{"compound": "rutile-TiO2(110), adsorbate-free", "system": "reaction NH3 → NH2* + H* (dissociative adsorption), 1.15 nm² supercell", "method": "rev-vdW-DF2//r²SCAN+rVV10", "remark": "r2SCAN+rVV10 missed its lab check on barriers; sensitive to the slab's thickness", "transition-state energy relative to the adsorbed state [eV]": 0.77, "ETS relative to separated reactants [eV]": -0.51, "ΔE‡_rev [eV]": 0.02}
{"compound": "single tungsten adatom on Al(111) whose surface layer is a quarter In", "method": "r²SCAN+rVV10", "remark": "this method missed its lab check on metal adatoms; the adatom is metastable, as it's lower once it enters or rearranges the surface; functionals disagree on its spin; the added element's arrangement is assumed", "adsorption energy relative to the free atom (negative = bound) [eV]": -4.716}
{"compound": "amorphous InGa3Zn2O8 capped with amorphous Al2O3", "system": "model's only O atom bonded to two Al and two Ga in the amorphous Al2O3 in a stack", "method": "PBEsol on HSE06 geometries", "remark": "atoms' shifts narrowly missed their lab check; one small model of the interface", "initial-state XPS shift of the O 1s line relative to its mean position within the amorphous Al2O3 [eV]": 1.34}
{"compound": "Mo substitution for Si at the (114)[1-10] symmetric tilt GB in C11b-type WSi2", "system": "Si substitutional site, 0.7 Å off the boundary plane, 1 solute/0.82 nm²", "method": "r²SCAN", "remark": "not checked against measurements", "impurity segregation energy with respect to a substitutional lattice site in bulk WSi2 (negative if bound) [eV]": -2.53}
{"compound": "Pt(111) (clean surface)", "system": "C atom (bonded to 3 H and O) of intact adsorbed MeOH, θ = 0.94 nm⁻²", "method": "RPBE ΔSCF on r²SCAN+rVV10 geometries", "remark": "not checked against measurements", "core-level C 1s binding-energy shift (relative to C bonded to 3 H and O in gaseous MeOH, after adding the adsorbate-free surface's work function) [eV]": -1.17}
{"compound": "zircon-type HfSiO4", "system": "Co substitutional on Hf, charge +1, spin 3, about C1 symmetry, nucleus: O with 1 Si at 1.72 Å and 1 Hf at 2.41 Å, 2.34 Å from the atom with the most spin", "method": "HSE06", "remark": "a lower, rearranged state exists; the ground state is unsure", "l = 1 component of the spin population in the atom's PAW sphere [electrons]": 0.699}
{"compound": "amorphous H12Si108 (a-Si:H, 10 at.% H)", "system": "reaction Si-H + CH3OH → Si-OCH3 + H2 of one molecule with one Si-H bond, at a single 1.5 Å bond chosen to give a low transition state, with the attacked Si bonded to H at 1.50, Si at 2.32, Si at 2.36 and Si at 2.37 Å and the departing H bonded to 1 Si", "method": "transition-state theory on r²SCAN+rVV10", "remark": "not checked against measurements; a learned potential made the glass; other bonds change too; some cells of the glass have a lower form; may be several orders of magnitude too high; no tunnelling or back reaction", "log10 of the reaction rate per bond in s⁻¹ at 25 °C, in equilibrium with the gas at 1 bar": -15.9}
{"compound": "diamond (C)", "system": "nitrogen-vacancy (NV) center (N_C–Va_C), total magnetic moment 1 μB for q = 0 and 2 μB for q = -1", "method": "DD-r²SCAN", "remark": "may be a broken-symmetry spin state; such values missed their lab check", "spectral width of the emission at T = 0 K (e⁻ capture, initial q = 0) [eV]": 0.22, "spectral width of the emission at T = 0 K (h⁺ capture, initial q = -1) [eV]": 0.25}